HSE06 ΔSCF on r2SCAN+rVV10 geometries predicts that a Sn atom (in C8H25N4Sn; bonded to 4 N, and to N of the surface) of reacted Sn(NMe2)4 (turned into C8H25N4Sn (with H from the slab, on Hf and N)) on aminated m-HfO2(001) with 3.8 bridging NH2/nm² and 3.8 bridging OH/nm² (adsorption density 0.95 nm⁻²) (remark: its lab check passed, but had no case like this; the surface is metastable, as it has a lower form; its calibration, in a metal, may not carry over; other products may be lower) has a Sn 3d5/2 BE (vs. E_vac of the adsorbate-free surface, one-point calibration to experiment) of 490.79 eV.
r2SCAN ΔSCF on r2SCAN+rVV10 geometries gives a surface Sn atom (bonded to 5 O, and to O of the adsorbate; 1.9 Å below the adsorbate-free surface's top heavy atom) beside the adsorbed product of the step OH* + EtOH → OEt* + H2O on hydroxylated rutile SnO2(110), with 4.7 terminal OH and 4.7 bridging OH per nm² (coverage 0.78 per nm²) (remark: its lab check passed, but had no case like this; its calibration, in a metal, may not carry over; the product may have lower forms) a Sn 3d5/2 BE (vs. E_vac of the adsorbate-free surface, one-point calibration to experiment) of 492.12 eV.